According to r2SCAN, Al$_2$Er$_3$ (space group P4$_2$/mnm, #136) has an Er RMS displacement per axis at 298 K of 0.092 angstrom and an Al RMS displacement per axis at 298 K of 0.093 angstrom.
At the r2SCAN level, VNaCs$_2$O$_4$ (space group P2$_1$/m, #11) shows a Cs RMS displacement per axis at 298 K of 0.138 angstrom, a Na RMS displacement per axis at 298 K of 0.122 angstrom, a V RMS displacement per axis at 298 K of 0.099 angstrom and an O RMS displacement per axis at 298 K of 0.138 angstrom.